Σ17(410) coincidence site lattice boundary between fcc iridium grains tilted symmetrically about [001] by PBEsol + Landauer transport (remark: the same calculation in r2SCAN missed its lab check) => specific resistance 0.611 fΩ m², electron reflection coefficient R (mean) 55.6 %, conductance per area from the Landauer formula 0.9105 ×10¹⁵ S/m²
gas-phase dissociative ionization e⁻ + GaMe(CF3) → Ga(CF3)⁺ + CH3 + 2 e⁻ by PBE0-D3(BJ)//ωB97X-D3(BJ) (remark: not checked against measurements) => thermodynamic threshold energy at 0 K 9.72 eV
fluorinated monoclinic ZrO2(-111), with 18.0 F per nm², etch step HBr(g) → Br (on 1 Zr) + H (on 1 O) (HBr splitting its H-Br bond, starting over Zr and O), 1.33 nm² cell by HSE06-D3(BJ)//r2SCAN+rVV10 (remark: a surface atom is also pulled from its site; the surface is metastable, as it has a lower form) => calculated E_gap (thin slab, incl. surface states, products adsorbed) 4.72 eV
monoclinic gallium oxide, diffusion of the F_O-V_O complex, path: the lowest for long-range travel along one line, charge +3 by DFT (r2SCAN) (remark: the pair may not be bound; a rival form or path lies close; not checked against measurements) => migration barrier at a hydrostatic volumetric strain of -1.5% 1.221 eV, migration barrier at a hydrostatic volumetric strain of +1.5% 1.326 eV, Em at -2% biaxial (001) in-plane strain 1.132 eV, Em at +2% biaxial (001) in-plane strain 1.455 eV, migration energy at -1% strain under uniaxial stress along [100] 1.161 eV, migration energy at +1% strain under uniaxial stress along [100] 1.389 eV
(Y, F) co-doped rutile TiO2 with 2 Y replacing Ti and 2 F replacing O in 8 formula units, most stable of the configurations tested, unstressed, P1 space group by DFT-PBEsol (remark: not checked against measurements; the rutile cell is partly reconstructed) => calculated Eg 2.77 eV
SiCl3I adsorbed on Si-terminated CoSi2(111) by r2SCAN+rVV10//rev-vdW-DF2 (remark: the same calculation in rev-vdW-DF2 missed its lab check on binding energies) => ΔG_ads (harmonic approximation, 200 °C, 10 Pa) 0.78 eV, ΔG_ads (harmonic approximation, 300 °C, 10 Pa) 1.04 eV, ΔG_ads (harmonic approximation, 400 °C, 10 Pa) 1.28 eV
the gas-phase dissociative ionization e⁻ + GaH3(thf) → GaH2(thf)⁺ + H + 2 e⁻, thf: tetrahydrofuran by CCSD(T)//ωB97X-D3(BJ) (remark: not checked against measurements) => thermodynamic threshold energy at 0 K 8.77 eV
CH3CO* + O* → CH2CO* + OH* on Co(0001) by RPBE//rev-vdW-DF2 => Ea relative to separately adsorbed reactants 1.28 eV
wurtzite AlN (space group P63mc), N on Al's site, charge -3, spin 1/2, about C1 symmetry by r2SCAN on HSE06 geometries => total spin-up minus spin-down population of the Al atoms 0.07 electrons, total spin-up minus spin-down population of the N atoms 0.93 electrons
gaseous TaF4(NHMe), name: tetrafluoro(methylamido)tantalum by ωB97X-D3(BJ) => Hirshfeld charge on Ta 0.94 e, charge on each fluorine atom by Hirshfeld partitioning -0.22 e, Hirshfeld charge on the methylamido ligand -0.04 e
cluster of 4 Sb atoms on Si(111) terminated by a single H on each top Si atom, most stable isomer lying flat on the surface by r2SCAN+rVV10 (remark: the flat form isn't level) => smallest Sb-Sb separation within the cluster 2.77 Å, minimum distance to surface H atoms 3.07 Å, overall charge state of the cluster from Bader charge analysis 0.07 e, cluster net spin magnetic moment from Hirshfeld analysis 0.0 Bohr magnetons, adhesion energy relative to the free cluster frozen in its supported geometry (positive = bound) 0.43 eV
a-InZnO (In:Zn = 1:3), O atom (bonded to 2 In and 2 Zn; 2.70 Å from the defect) (the lower in shift of 2 such) at interstitial H (charge -1; as a hydroxyl; nearest metals Zn at 2.2 Å, Zn at 2.3 Å, In at 2.5 Å, In at 2.6 Å and In at 2.6 Å) by DFT (r2SCAN) (remark: not checked against measurements; a learned potential made the glass; it may ionize in a larger cell; metals trap two of the electrons, and in HSE06 such forms are almost never as stable as charge +1; includes a lasting rearrangement of the glass; without the cell's charged background, about 0.2 eV higher per unit of positive charge; with the core hole its sign may differ) => ΔEB(O 1s, initial state) with respect to the pristine-film O average -0.48 eV, initial-state ΔBE(O 1s) vs. the same atom without the defect -0.64 eV